First-principles data

formula  symmetry  method  result
NbPtRu2  P4/mmm, tetragonal  DFT-r2SCAN  absorptive part of the interband relative permittivity at 0.5 eV 60; absorptive part of the interband relative permittivity at 0.75 eV 47; absorptive part of the interband relative permittivity at 1 eV 34; absorptive part of the interband relative permittivity at 1.25 eV 32; absorptive part of the interband relative permittivity at 1.5 eV 37; absorptive part of the interband relative permittivity at 2 eV 46
MgRh2W  P4/mmm, tetragonal  DFT-r2SCAN  W–Rh nearest-neighbor distance 2.68 Å; Mg–Rh nearest-neighbor distance 2.73 Å